Calculated properties

| crystal | system | functional | remark | result |
|---|---|---|---|---|
| SiOCH model surface of methylated a-SiO2 (2.8 Si-CH3/nm², 1.4 OH/nm²) | reaction O-H* + SiMe3(NEt2) → O-SiMe3* + HNEt2 (SiMe3(NEt2) = (diethylamino)trimethylsilane), in-plane cell area 1.45 nm², pressure of the gas 10 Pa | transition-state theory on rev-vdW-DF2//r2SCAN+rVV10 | this method missed its lab check on sticking probabilities; one patch of a glass that a learned potential made; the slab may have a lower form | log10 of the site-normalized net reaction rate in s⁻¹ at 150 °C, with competing channels neglected -0.7; log10 of the site-normalized net reaction rate in s⁻¹ at 250 °C, with competing channels neglected -1.2; log10 of the site-normalized net reaction rate in s⁻¹ at 350 °C, with competing channels neglected -1.5; log10 of the site-normalized net reaction rate in s⁻¹ at 450 °C, with competing channels neglected -1.7 |
| pristine GaN(10-10) surface with −3.0% strain applied in the surface plane | neutral In atom on Ga's site, surface cell area 1.24 nm² | rev-vdW-DF2//r2SCAN+rVV10 | r2SCAN+rVV10 missed its lab check | surface segregation energy referenced to layer 6, negative if favored -0.52 eV; energy change on moving the atom from the sixth layer to the second layer 0.00 eV; 6th-to-3rd-layer segregation energy, negative when segregation is favoured -0.12 eV; ΔE(6→4), negative when favorable -0.01 eV |